First-principles data

BaSrZr2O6 in P-6m2
functional: DFT-PBEsol
remark: doubtful: the cell and its end members may not have kept one structure
mixing enthalpy with respect to P63/mmc BaZrO₃ and P63/mmc SrZrO₃: 3.594 meV per atom